* WCo₂Ni (space group P4/mmm, tetragonal): AM05+SOC density of states within about 0.4 eV of the Fermi level 0.852 states/eV per atom
* L12 TaIr₃ (space group Pm3̄m, cubic), Ag_{Ir}, substitution level 1/24: MS-PBEl density of states within about 0.4 eV of the Fermi level 0.390 states/eV per atom
* Sc3Ir2CoSn3 (space group P-62m), neutral Sc vacancy, 27-atom cell: r2SCAN density of states within about 0.4 eV of the Fermi level 0.582 states/eV per atom, spin polarisation near the Fermi level -1.81 %, net spin moment of the cell 1.278 μB, largest spin moment on one atom 1.186 μB
* Zr₆B₂CS₃ (space group P1̄, triclinic), neutral C_{B}, supercell size: 36 atoms: HSEsol density of states within about 0.4 eV of the Fermi level 0.263 states/eV per atom
* nickel monosilicide (NiSi) (space group Pmmn, orthorhombic), Au_{Si}, substitution level 1/16: optB88-vdW density of states within about 0.4 eV of the Fermi level 0.234 states/eV per atom
* Sc₄Ag₂CuAl (space group R3̄m, rhombohedral), neutral Ag_{Sc} (8-fold site), supercell size: 32 atoms: PBEsol density of states within about 0.4 eV of the Fermi level 0.852 states/eV per atom
* La₅Ga₄Al (space group P4/mmm, tetragonal), neutral Ga_{Al}, supercell size: 40 atoms: PBEsol density of states within about 0.4 eV of the Fermi level 0.674 states/eV per atom
* Mg11YCu (space group C2/m), neutral Cu-on-Mg antisite (next to 1 Cu, 12 Mg and 1 Y), 52-atom cell: r2SCAN density of states within about 0.4 eV of the Fermi level 0.466 states/eV per atom